Computed values

DFT-r2SCAN gives a near-interfacial As DB site (backed by one In and two Ga) with hydrogen added to it in the Al2O3/In0.5Ga0.5As(110) heterostructure (interface 1 (upper (110) face of In0.5Ga0.5As under Al2O3), 0.6 Å into In0.5Ga0.5As) (remark: one site in one model; the defect moves or rebonds away from this site; a lower structure may be missing; not checked against measurements) a binding energy (positive if bound) relative to interstitial H 8.0 Å into the In0.5Ga0.5As (Fermi level at the VBM of In0.5Ga0.5As) of 0.41 eV, a binding energy (positive if bound) relative to interstitial H 8.0 Å into the In0.5Ga0.5As (Fermi level at mid-gap of In0.5Ga0.5As) of 0.41 eV and a binding energy (positive if bound) relative to interstitial H 8.0 Å into the In0.5Ga0.5As (Fermi level at the CBM of In0.5Ga0.5As) of 0.41 eV.